First-principles data

PET-MAD-S 1.6 (machine-learned potential) gives KTaS3 (space group R3m) a volume of 23.1 Å³ per atom.
PBE predicts that ZnCdCu2F8 (space group No. 97) has a net magnetic moment of 0.17 μB per atom.
PBE gives the Si2CN4(100) surface (space group No. 41) (13.8 Å film) an electron affinity of 2.84 eV.
PBEsol gives CdAlGaTe4 (space group No. 82) (remark: doubtful) a mean electron effective mass of 0.50 electron masses.